{"compound": "initially bare Ir(100), after adsorbing 10.2 Cl per nm²", "system": "reaction HCl(g) → Cl(surface) + 1/2 H2(g), 1.18 nm² cell", "method": "RPBE//r2SCAN+rVV10", "remark": "r2SCAN+rVV10 missed its lab check", "mean reaction energy between zero coverage and this coverage [eV]": -0.23}
{"compound": "Ge (germanium)", "system": "arsenic–oxygen complex (As_Ge–O_i), at the measured lattice, charge +1, C1 symmetry, atom: the defect's O, with 2 Ge as neighbours", "method": "r²SCAN", "∠(Ge–O–Ge) [°]": 135}